DFT results

trigonal BaLu2Se3 (P-3m1) | MACE-MPA-0 (machine-learned potential) | formation enthalpy -1.8 eV/atom
Re3SnS6Se2 (P3m1) | HISS+SOC | calculated bandgap 0.0 eV
CaCo2Si2 (I4/mmm) | DFT (PBEsol) | electronic density of states near the Fermi level (within about 0.2 eV) 0.421 states/eV per atom
trigonal Ge2NiCl6 (P-3) | MS1 (remark: doubtful: it includes the strain energy of another functional's geometry) | formation enthalpy -0.8 eV/atom
Ga2Al3As3Sb2 (Imm2), +3% biaxial strain in the (001) plane | HSE06 hybrid DFT | calculated bandgap 1.2 eV
triclinic TlGaCl3F3 (P1) | DFT (PBEsol) (remark: doubtful) | direction-averaged hole mass mh (harmonic mean) 1.897 m_0
orthorhombic MgHgS2 (Pmn21), constrained to the MgHgSe2 lattice | SevenNet-l3i5 (machine-learned potential) (remark: without LO-TO splitting) | top zone-centre optical mode 295 cm⁻¹
Ba4AsP11 (P1) | r2SCAN meta-GGA | calculated lowest direct bandgap 1.743 eV